Calculated properties

According to r²SCAN on a learned potential's paths, vacancy-mediated Y self-diffusion in Y₃GaO₆ (Cmc2₁) (ion charge: 3, path: the easiest that leads in all three directions) has a migration energy for three-dimensional diffusion of 3.18 eV.